DFT results

Task: estimate the r2SCAN meta-GGA result for Ni4SrP12 in Im-3.
Answer: formation energy -0.41 eV/atom

Task: estimate the a model fitted to full electron-phonon transport (PBEsol, on bands fitted to HSE06's, with spin-orbit coupling) result for ordered Cd0.25Zn0.75Te in I-42m (carriers: electrons).
Answer: best power factor with electrons, as a mean over directions, by a model fitted to full matrix elements 8.7 μW/(cm K²)

Q: What does r2SCAN meta-GGA give for Ti2O2N in P-3m1?
A: The computed band gap is 0.00 eV.

Task: estimate the r²SCAN+D4 result for ordered LaAlTe0.5Se2.5 in Amm2.
Answer: formation energy -1.53 eV/atom

Q: What does r²SCAN+rVV10 give for Cd3Cs2Te4 in P2/c?
A: The lattice thermal conductivity along a at 300 K by the Boltzmann equation in r2SCAN is 0.47 W/(m K), the lattice thermal conductivity along b at 300 K by the Boltzmann equation in r2SCAN is 0.50 W/(m K), the lattice thermal conductivity along c at 300 K by the Boltzmann equation in r2SCAN is 0.60 W/(m K), the free path beyond which half of the heat is carried at 300 K by the Boltzmann equation in r2SCAN is 12.4 nm, the mean lattice thermal conductivity with one isotope of each element at 300 K by the Boltzmann equation in r2SCAN is 0.51 W/(m K) and the share of the heat-carrying phonons' scattering that is by four-phonon collisions at 300 K by the Boltzmann equation in r2SCAN is 14.7 %.

Q: What does r²SCAN+U give for CaMn2O3 in P-3m1?
A: The volume is 11.8 Å³/atom.

Q: What does r²SCAN+rVV10 give for AuSn2 in P-3m1?
A: The spin polarisation of the current, negative for the minority spin is 0.00 %, the root-mean-square Fermi velocity is 13.54 10⁵ m/s, the lowest plasma frequency of any direction is 7.53 eV, the resistivity times mean free path is 8.9 10⁻¹⁶ Ω m², the resistivity times mean free path, along the best axis is 8.0 10⁻¹⁶ Ω m² and the resistivity times mean free path, along the worst axis is 11.5 10⁻¹⁶ Ω m².

Task: estimate the HSE06 hybrid DFT result for BaLaSbSe in P4/mmm.
Answer: computed least direct gap 0.32 eV and density 5.53 g/cm³

Q: What does AMSET (on r²SCAN's bands) give for indium disilicate in P4_12_12 (wavelength: 248, thickness: 2000, diameter: 80, bias: 5, gap: HSE06, bands: semilocal)?
A: The mobility of electrons in the photodiode is 73.6 cm²/(V s) and the mobility of holes in the photodiode is 3.8 cm²/(V s).

Q: What does r²SCAN+rVV10 give for CaGeTe2 in Pmn2_1?
A: The net magnetic moment is 0.00 μB/atom.

Task: estimate the Boltzmann equation in r²SCAN result for gadolinia in R-3c (temperature: 300).
Answer: mean width of the phonons, as a share of their frequency, at 300 K by the Boltzmann equation in r2SCAN 2.03 % and share of the lattice thermal conductivity that is tunnelling between modes at 300 K by the Boltzmann equation in r2SCAN 2.81 %

Task: estimate the r²SCAN+rVV10 result for MoSb2O6 in P-1.
Answer: computed band gap 1.62 eV

Task: estimate the r²SCAN+rVV10, from the optical spectrum result for Ho3AsSeS in P6_3mc.
Answer: plasma energy of the free electrons 3.12 eV

Q: What does r2SCAN meta-GGA give for WScC2 in P6_3/mmc?
A: The formation energy is -0.46 eV/atom.

Q: What does Boltzmann equation in r²SCAN give for chalcopyrite beryllium silicon nitride in I-42d (temperature: 300, grain: 2)?
A: The mean lattice thermal conductivity at 300 K by the Boltzmann equation in r2SCAN is 179.11 W/(m K), the lattice thermal conductivity in its worst direction at 300 K by the Boltzmann equation in r2SCAN is 166.27 W/(m K), the ratio of the best direction's lattice thermal conductivity to the worst's at 300 K by the Boltzmann equation in r2SCAN is 1.23, the mean width of the phonons, as a share of their frequency, at 300 K by the Boltzmann equation in r2SCAN is 0.15 %, the share of the lattice thermal conductivity that is tunnelling between modes at 300 K by the Boltzmann equation in r2SCAN is 0.35 % and the mean lattice thermal conductivity in grains of 2 nm at 300 K by the Boltzmann equation in r2SCAN is 4.36 W/(m K).

Q: What does r²SCAN+rVV10 give for Zr2InSe4 in P2/m?
A: The density is 5.22 g/cm³, the energy above competing phases is 40 meV/atom, the cohesive energy is 4.94 eV/atom and the states at Fermi level is 0.36 per eV per atom.

Task: estimate the r2SCAN meta-GGA result for V3GaCoSe8 in R3m.
Answer: bulk modulus 61 GPa

Task: estimate the r2SCAN meta-GGA result for CoMn2B2 in Cmmm.
Answer: volume 9.2 Å³/atom

Task: estimate the r2SCAN meta-GGA result for TiMgN2 in R-3m.
Answer: formation energy -1.56 eV/atom

Q: What does HSE06 hybrid DFT give for ordered Zr0.5Ti0.5RuRhAl in R3m?
A: The volume is 14.4 Å³/atom.

Task: estimate the DFT (PBEsol) result for the (111) AlPt2Ti2Sb surface in I-42d (remark: may be polar).
Answer: surface energy 1.85 J/m2

Task: estimate the r²SCANh result for Ti2ZrZn3N6 in P31m (remark: without LO-TO splitting).
Answer: highest zone-center phonon frequency 713 cm-1

Task: estimate the r2SCAN meta-GGA result for the (12-1) Fe2BiGdO6 surface in P2_1/m.
Answer: surface energy 1.03 J/m2

Task: estimate the r2SCAN meta-GGA result for Nb4SiC3 MAX phase.
Answer: net magnetic moment 0.00 μB/atom